First-principles data

At the r2SCAN level, SnCu3(111) (Pm-3m) (slab thickness = 11.0 Å) shows a work function of 4.53 eV.
At the PBEsol level, Si5C3(11-20) (P3m1) (slab thickness = 4.8 Å) shows a work function of 4.57 eV.